First-principles data

Calculations on SrIn2Se4 (space group I422, no. 97) with GGA-PBEsol yield a static dielectric constant of 14.
With r²SCAN, we obtain for MgCd3Te3Se (space group Pm, no. 6) (remark: doubtful) a static dielectric constant of 10.
With r²SCAN, we obtain for Mg3Zn2Te5 (space group I-4m2) a static dielectric constant of 9.
Calculations on BeMg3O4 (space group I-42m, no. 121) with r²SCAN+D3(BJ) yield a static dielectric constant of 6.
With GGA-PBEsol, we obtain for AlB4N5 (space group I-4m2, no. 119) (-1.5% biaxial strain in the (001) plane) a static dielectric constant of 9.
With r²SCAN, we obtain for LiAgAl2Se4 (space group I-42m, no. 121) (+1.8% shear strain between [110] and [001]) a static dielectric constant of 8.
Calculations on RbNaS (space group F-43m, no. 216) with GGA-PBEsol yield a static dielectric constant of 8.
Calculations on zinc aluminate spinel (-1% biaxial strain in the (110) plane) with r²SCAN+D3(BJ)-ATM yield a static dielectric constant of 8. Experimentally, unstrained ZnAl2O4 (Fd-3m) has a static permittivity of 8.5 (ceramic, at 12.3 GHz).
Calculations on KGaSnS4 (space group I-4) (-1.5% biaxial strain in the (001) plane) with GGA-PBEsol yield a static dielectric constant of 8.
With r²SCAN, we obtain for NaLi2AgHfS4 (space group P-42m, no. 111) a static dielectric constant of 6.
Calculations on CdZnSeTe (space group I212121, no. 24) with GGA-PBEsol (remark: doubtful) yield a static dielectric constant of 12.
Calculations on CaPbCdO2Cl2 (space group Cm) with GGA-PBEsol yield a static dielectric constant of 15.